Computed values

amorphous multicomponent oxide with In, Ga and Zn cations in a mole ratio of 2:3:1, O atom (neighbours Ga at 2.02 Å (which has 5 O), In at 2.11 Å (4 O), In at 2.14 Å (5 O); 2.54 Å from the defect) at an O vacancy (charge 0; the missing O was bonded to 2 In and 2 Ga; nearest metals Ga at 1.6 Å, In at 2.0 Å, In at 2.2 Å, Ga at 2.2 Å and Zn at 3.5 Å)
functional: LAK on r²SCAN geometries
remark: such values missed their lab check; a learned potential made the glass
¹⁷O quadrupolar coupling constant C_Q: 4.84 MHz
EFG asymmetry parameter η: 0.34